r2SCAN+rVV10 run on NaPrTe2 [Fd-3m] finished: √⟨u²⟩ per Cartesian component for Na at 0 K = 0.078 Å, √⟨u²⟩ per Cartesian component for Pr at 0 K = 0.040 Å, √⟨u²⟩ per Cartesian component for Te at 0 K = 0.041 Å
HSE06 + spin-orbit coupling run on cubic Cl3CsPb [Pm-3m] finished: intrinsic carrier concentration at 900 K = 1.8e+15 cm^-3
r2SCAN+rVV10 run on WSeS [P-3m1] finished: specific heat capacity at 300 K = 0.226 J/(g K)
r2SCAN+rVV10 run on Ag2MgSe4Sn [I-4] finished: Ag phonon band center = 72 1/cm, Mg phonon band center = 247 1/cm, Sn phonon band center = 141 1/cm, Se phonon band center = 142 1/cm